- monoclinic SnICl [P21/c, #14]: r2SCAN high-frequency dielectric constant ε_∞ 5.77